Calculated properties

LC-ωPBE-D3(BJ)/SMD//B3LYP-D4 with no outer waters gives the aqueous conversion of [RuO2(C4H4O6)(H2O)] (trigonal bipyramidal, triplet, ligand bound by 1 alcohol O and 1 carboxyl O, protonated at alcohol O and carboxyl O) to [RuO(C4H4O6)(OH)2] (square pyramidal, singlet, ligand bound by 2 alcohol O, protonated at carboxyl O ×2) (balanced by liquid water; ligand, in any protonation state: L-tartrate) (remark: not checked against measurements) a ΔG⦵ at 25 °C of -5.6 kJ/mol.
HSE06 gives Ga on Si's site next to S on O's site in α-quartz SiO2 (space group P3221) (charge 0, spin 1/2, about C1 symmetry, nucleus: O with 1 Si at 1.59 Å and 1 Ga at 1.79 Å, 2.89 Å from the atom with the most spin) a site-projected net spin of p character (PAW sphere) of 0.039 electrons.
r2SCAN gives an interstitial Co atom in rhombohedral perovskite AlLaO$_{3}$ a d$_{min}$(Co–O), q = +3 of 1.79 Å, a d$_{min}$(Co–O), q = +2 of 1.81 Å, a d$_{min}$(Co–O), q = +1 of 1.90 Å and a d$_{min}$(Co–O), q = 0 of 2.02 Å.
rev-vdW-DF2 predicts that the band of the As-H stretch of AsH2 bonded to Si (the lower in wavenumber of 2 such; one mode per cell) at the reacting site after the step AsH3(g) → AsH2* + H* (at the two atoms of one dimer (bare Si and bare C)) on clean (2 × 1) Si(001) surface (lateral cell size 2.4 nm²) (remark: the product may have lower forms) has a band position (harmonic approximation) of 2040 1/cm.
rev-vdW-DF2 predicts that Mo(111) with one top-layer Mo atom replaced by Rh (remark: this method missed its lab check on pure metals) has a substitutional energy of Rh at the Mo site (μ_Rh and μ_Mo from the pure solids) of -0.60 eV and an energy of the impurity at this site relative to the same kind of site 5.2 Å deep (negative means more stable here) of -1.22 eV.
HSE06 ΔSCF on r2SCAN+rVV10 geometries gives a C atom (bonded to 3 H and N; one of 6 alike) of intact adsorbed HfCp(NMe2)3 on pristine β-Si$_{3}$N$_{4}$(0001) (at a coverage of 0.67/nm²) (remark: not checked against measurements; the surface is metastable, as it has a lower form; partly dissociated, with a bond stretched by over 18%; at best metastable, as a reacted form is lower) a binding-energy shift of the C 1s photoelectron line from that of C with 3 H and one N as bonded neighbours in the gaseous HfCp(NMe2)3 precursor of 0.40 eV.
r2SCAN on HSE06 geometries predicts that P substituting for Si complexed with Ti substituting for Hf in zircon-type HfSiO$_{4}$ (charge -1, spin 1, about Cs symmetry, nucleus: Hf with 8 O at 2.12 to 2.31 Å, 3.6 Å from the atom with the most spin) (remark: hardly checked against measurements for such a metal; the isotropic part lacks core polarization) has a ¹⁷⁷Hf isotropic hyperfine parameter a$_{iso}$ of 1.48 MHz and an axial part (A∥ − A$_{iso}$)/2 of the ¹⁷⁷Hf hyperfine tensor of 0.11 MHz.
HSE06 predicts that Li substituting for Zn in cubic ZnS (remark: a lower state may be missing; the host's gap may be too narrow; not checked against measurements) has a trap level E$_{t}$ − E$_{v}$ (+1/0) of 0.16 eV and a trap depth E$_{c}$ − E$_{t}$ (+1/0) of 3.22 eV.
RPBE//r2SCAN+rVV10 predicts that the removal of one surface atom as AlF3(g) on initially pristine α-Al$_{2}$O$_{3}$(1$\bar{1}$02) with HF adsorbed at 8.2 nm⁻² (lateral cell area of 1.22 nm²) (remark: not checked against measurements; an upper bound) has an energy cost of removal at the easiest site found, with any ligands abstracted from the surface of 3.12 eV.
PBEsol ΔSCF on r2SCAN+rVV10 geometries gives an O atom (bonded to S, and to Hf of the surface; one of 2 alike) of intact adsorbed MeSO3H on OH-terminated m-HfO$_{2}$($\bar{1}$11) (terminal OH: 2.3 nm⁻², bridging OH: 2.3 nm⁻²) (at a coverage of 0.76/nm²) (remark: not checked against measurements; at best metastable, as a reacted form is lower) an O 1s XPS chemical shift from O bound to S in gas-phase methanesulfonic acid (MSA) of -0.12 eV.
r2SCAN+rVV10 gives antipolar orthorhombic (Pbca) ZrO2 with uncompensated vacancies on 1.56% of the O sites (clamped to the polar phase's (111) plane at +2% biaxial strain, in its own lowest orientation, Zr32O63 cell) (remark: not checked against measurements) a shortest edge length of the pseudo-cubic unit cell of 5.087 Å, an intermediate edge length of the pseudocubic cell of 5.112 Å and a maximum pseudocubic lattice parameter of 5.307 Å.
TASK predicts that the Si-for-C substitution in the near-interface region of the Al$_{2}$O$_{3}$/4H-SiC(0001) stack (3.2 Å inside 4H-SiC from interface 2, where its C face (000$\bar{1}$) meets Al$_{2}$O$_{3}$, site bonded to 4 Si) (remark: one site in one model; the same calculation in HSE06 missed its lab check) has an effective correlation energy U_eff at charge state +1 of 0.45 eV, an effective correlation energy U_eff at charge state 0 of 2.21 eV and an effective correlation energy U_eff at charge state -1 of -0.65 eV.
HSE06 on r2SCAN geometries gives a Zn atom (bonded to 4 O at 1.94 to 2.02 Å) in a-InGaZnO (In:Ga:Zn = 1:3:6) (defect-free, melt-quenched sample 5) (remark: such values missed their lab check; a learned potential made the glass) a ⁶⁷Zn quadrupolar coupling constant C_Q of 18.6 MHz.
HSE06 on r2SCAN geometries gives MgZnO2 (Pmc21) with In on 6.25% of the Mg sites (1.3×10²¹ cm⁻³) (ordered alloy, periodic array of neutral dopants, at the undoped r2SCAN lattice, no spin-orbit coupling) (remark: not checked against measurements) a Fermi energy measured from the bottom of the conduction band in the dopant-free host with as many added electrons and a uniform neutralizing background of 1.144 eV.
r2SCAN gives an In atom (bonded to 5 O at 2.05 to 2.54 Å) in a-InGaZnO (In:Ga:Zn = 1:2:1) (defect-free, melt-quenched sample 7) (remark: such values missed their lab check, which had only other elements; a learned potential made the glass) a C_Q(¹¹⁵In) of -332 MHz and an asymmetry η$_{Q}$ of the quadrupole coupling tensor of 0.82.
r2SCAN molecular dynamics gives the recoil ejection of Cu from the surface of bare Cu(100) surface (kick 50° from the outward normal at a random open azimuth to the outermost Cu atom with 8 Cu-Cu bonds to the surface, 1.01 nm² cell at 0 K, single trajectory after a 8.799 eV recoil) (remark: may be off, as the trajectory didn't conserve energy well) a Cu restoring force (t = 128.06 fs) of 1.06 eV/Å and a Cu restoring force (t = 164.03 fs) of 0.43 eV/Å.